Formula & Symmetry & Case & Theory & Calculated band gap [eV] \\
\hline
Fr2 H6 Pd1 & Fm-3m & pressurized to 2 GPa & HSE06 & 4.3 \\